[ωB97M-V//r2SCAN+rVV10] amorphous HfO2 with 6.7 F per nm², reaction HfCl2* + F* + SiCl4(g) → HfCl3* + SiFCl3(g) at a top Hf atom (originally bonded to 5 F and 1 O), 1.19 nm² cell (remark: not checked against measurements; a state may be metastable; one patch of a glass that a learned potential made; the surface is metastable, as it has a lower form): ligand-uptake reaction energy = -0.27 eV
[r2SCAN+rVV10] β-ZrF4(-111), reaction Zr* + F* + Hacac(g) → Zr(acac)* + HF(g) at a top Zr atom (originally bonded to 6 F), 1.80 nm² cell (remark: not checked against measurements): ligand-uptake reaction energy = -0.40 eV
[rev-vdW-DF2//r2SCAN+rVV10] InF3 (01-12), reaction In* + F* + HCOOH(g) → In(HCOO)* + HF(g) at a top In atom (originally bonded to 6 F), 1.17 nm^2 surface supercell (remark: not checked against measurements): ligand-uptake reaction energy = -0.59 eV
[RPBE//r2SCAN+rVV10] ZnF2(110), reaction Zn(NMe2)* + F* + HNMe2(g) → Zn(NMe2)2* + HF(g) at a top Zn atom (originally bonded to 5 F), 1.65 nm² cell (remark: not checked against measurements; a state may be metastable): ligand-uptake reaction energy = 0.51 eV
[ωB97M-V//r2SCAN+rVV10] amorphous AlF3, reaction Al(Me2amd)2* + F* + H(Me2amd)(g) → Al(Me2amd)3* + HF(g) (Me2amd = N,N'-dimethylacetamidinate) at a top Al atom (originally bonded to 5 F), 1.39 nm² cell (remark: not checked against measurements; a state may be metastable; one site of one small amorphous model): ligand-uptake reaction energy = 1.34 eV
[rev-vdW-DF2//r2SCAN+rVV10] surface-fluorinated α-Al2O3(0001), 10.2 F nm⁻², reaction Al(CH3)2* + F* + Al(CH3)3(g) → Al(CH3)3* + AlF(CH3)2(g) at a top Al atom (originally bonded to 3 F and 3 O), on a reconstructed surface, cell area 1.37 nm² (remark: not checked against measurements; a state may be metastable; the starting site has a lower form; the surface has many rebuilt forms, and lower ones may exist): ligand-uptake reaction energy = 0.01 eV
[ωB97M-V//r2SCAN+rVV10] surface-fluorinated monoclinic HfO2(-111) (F coverage: 18.3 atoms/nm²), reaction HfH* + F* + SiH4(g) → HfH2* + SiH3F(g) at a top Hf atom (originally bonded to already come out onto the surface, 6.3 Å from its site, and has 6 F), on a reconstructed surface, cell area 1.31 nm² (remark: not checked against measurements; the surface has many rebuilt forms, and lower ones may exist; the surface is metastable, as it has a lower form): ligand-uptake reaction energy = 0.96 eV
[HSE06-D3(BJ)//r2SCAN+rVV10] a-HfF4, reaction Hf* + F* + H2(g) → HfH* + HF(g) at a top Hf atom (originally bonded to 6 F), 1.39 nm^2 surface supercell (remark: not checked against measurements; one site of one small amorphous model): ligand-uptake reaction energy = 2.14 eV
[r2SCAN+rVV10] ScF3(100) at its fivefold site, reaction ScBr2* + F* + SiBr4(g) → ScBr3* + SiFBr3(g) at a top Sc atom (originally bonded to 5 F), 1.62 nm^2 surface supercell (remark: not checked against measurements; a state may be metastable): ligand-uptake reaction energy = 0.03 eV
[r2SCAN+rVV10] beta-ZrF4 (100), reaction Zr(HCOO)2* + F* + HCOOH(g) → Zr(HCOO)3* + HF(g) at a top Zr atom (originally bonded to 6 F), 1.54 nm^2 surface supercell (remark: not checked against measurements): ligand-uptake reaction energy = -0.44 eV
[RPBE//r2SCAN+rVV10] bare anatase TiO2(101) surface, reaction Ti(hfac)3* + Hhfac(g) → Ti(hfac)4* + H* (on O) at a top Ti atom (originally bonded to 5 O), 1.55 nm^2 surface supercell (remark: not checked against measurements; a state may be metastable; crowded by its periodic images): ligand-uptake reaction energy = 1.97 eV
[r2SCAN+rVV10] clean In2O3(111) surface of the bixbyite phase, reaction InCl3* + PEt3(g) → InCl3(PEt3)* at a top In atom (originally bonded to 5 O), 1.78 nm^2 surface supercell (remark: not checked against measurements; a state may be metastable; the last uptake includes an O atom's return to its site): ligand-uptake reaction energy = -1.37 eV
[rev-vdW-DF2//r2SCAN+rVV10] (010) surface of fluorinated β-Ga2O3, 11.6 F atoms/nm², reaction GaH* + F* + SiH4(g) → GaH2* + SiH3F(g) at a top Ga atom (originally bonded to 3 F and 2 O), 1.37 nm^2 surface supercell (remark: not checked against measurements; a state may be metastable; the surface is metastable, as it has a lower form): ligand-uptake reaction energy = 0.27 eV
[ωB97M-V//r2SCAN+rVV10] LaCl3(10-10), reaction La(PMe3)* + PMe3(g) → La(PMe3)2* at a top La atom (originally bonded to 8 Cl), 1.96 nm² cell (remark: not checked against measurements; a state may be metastable): ligand-uptake reaction energy = 0.21 eV
[HSE06-D3(BJ)//r2SCAN+rVV10] a-HfOF2, reaction Hf(CH3)3* + F* + CH4(g) → Hf(CH3)4* + HF(g) at a top Hf atom (originally bonded to 6 F), 1.39 nm^2 surface supercell (remark: not checked against measurements; one site of one small amorphous model): ligand-uptake reaction energy = 2.48 eV
[RPBE//r2SCAN+rVV10] bare wurtzite ZnO(10-10), reaction Zn(tfac)* + Htfac(g) → Zn(tfac)2* + H* (on O) (tfac = trifluoroacetylacetonate) at a top Zn atom (originally bonded to 3 O), 1.34 nm² cell (remark: not checked against measurements; a state may be metastable; crowded by its periodic images): ligand-uptake reaction energy = -0.20 eV